With DFT-PBEsol, we obtain for MoNbAs2S4 (P2_1/c, No. 14) a shear modulus of 30 GPa and a Young's modulus of 74 GPa.